Simulation summary

hydroxylated m-HfO₂ (-111) with 2.3/nm² terminal OH and 2.3/nm² bridging OH, subsequently modified by replacing OH with F (3.1/nm²), recoil ejection of HfF2 from the surface, kick along the outward normal to the entire HfF₂ group with the ligands it shares with neighbours, 5 Hf–O and 1 F–Hf surface bonds, Hf 1.85 Å beneath the top atom, cell area 1.31 nm², 0 K by DFT (r2SCAN) -> mean length of its Hf-O bonds to the surface before the kick 2.20 Å, initial length of the F–Hf bond to the surface 2.04 Å, ⟨d(Hf-F)⟩ within the group before the kick 2.04 Å, group Bader charge q_Bader before recoil 1.27 e, q_Bader of the kicked Hf (before the kick) 2.70 e, avg. Bader charge (bonded Hf neighbors, pre-kick) 2.65 e